{"compound": "aqueous reaction CH3COOH + In(OH)2(OIn(OH)2(H2O))(H2O) → In(OH)2(OC(O)(CH3))(H2O) + In(OH)3(H2O)", "system": "in pure water, 1 M undissociated molecules, continuum solvation only", "method": "DLPNO-CCSD(T)/CBS//B3LYP-D4 plus ωB97M-V/SMD solvation", "remark": "checked against only a few measurements", "free-energy change ΔG from reactants to products at 25 °C [kJ mol⁻¹]": 9.0}
{"compound": "aqueous reaction between HCl and the [Al(OH)₃(NH₂)]⁻ anion yielding NH₃ and [AlCl(OH)₃]⁻", "system": "in pure water, 1 M undissociated molecules, continuum solvation only", "method": "ωB97M-V/C-PCM//B3LYP-D4", "remark": "checked against only a few measurements", "free-energy change ΔG from reactants to products at 25 °C [kJ mol⁻¹]": -131.5}
{"compound": "the aqueous reaction HF + Si(NH2)2(NHSiH3)2 → NH3 + SiF(NH2)(NHSiH3)2", "system": "undissociated molecules at 1 mol/L in pure water, no explicit solvent", "method": "ωB97M-V/SMD//B3LYP-D4", "remark": "checked against only a few measurements; the continuum hydrates HF too weakly", "free-energy change ΔG from reactants to products at 25 °C [kJ mol⁻¹]": -92.9, "change in electronic energy on reaction [kJ mol⁻¹]": -88.1}
{"compound": "HF + Ti(OH)₃(NH₂) reaction yielding NH₃ + TiF(OH)₃ in water", "system": "in pure water, 1 M undissociated molecules, continuum solvation only", "method": "PBE0-D3(BJ)/SMD//B3LYP-D4", "remark": "checked against only a few measurements; the continuum hydrates HF too weakly", "free-energy change ΔG from reactants to products at 25 °C [kJ mol⁻¹]": -61.6}
{"compound": "HF + Si(OH)₃(OIn(OH)₂(H₂O)) → Si(OH)₄ + InF(OH)₂(H₂O) (in water)", "system": "in pure water, 1 M undissociated molecules, continuum solvation only", "method": "DLPNO-CCSD(T)/CBS//B3LYP-D4 plus ωB97M-V/SMD solvation", "remark": "checked against only a few measurements; the continuum hydrates HF too weakly", "free-energy change ΔG from reactants to products at 25 °C [kJ mol⁻¹]": -26.1}
{"compound": "the aqueous reaction NH3 + Si(OH)3(OSiH3) → Si(OH)3(NH2) + SiH3(OH)", "system": "undissociated molecules at 1 mol/L in pure water, no explicit solvent", "method": "PBE0-D3(BJ)/SMD//B3LYP-D4", "remark": "checked against only a few measurements", "free-energy change ΔG from reactants to products at 25 °C [kJ mol⁻¹]": 47.3}
{"compound": "H₂O₂ + Si(GeH₃)₂(OSiH₃)₂ reaction yielding H₂O + Si(GeH₃)(OGeH₃)(OSiH₃)₂ in water", "system": "in pure water, 1 M undissociated molecules, continuum solvation only", "method": "LC-ωPBE-D3(BJ)/SMD//B3LYP-D4", "remark": "checked against only a few measurements", "free-energy change ΔG from reactants to products at 25 °C [kJ mol⁻¹]": -466.8}
{"compound": "the aqueous reaction HF + SiH2F2 → SiHF3 + H2", "system": "undissociated molecules at 1 mol/L in pure water, no explicit solvent", "method": "r2SCAN-D4/SMD//B3LYP-D4", "remark": "checked against only a few measurements; the continuum hydrates HF too weakly", "free-energy change ΔG from reactants to products at 25 °C [kJ mol⁻¹]": -126.5}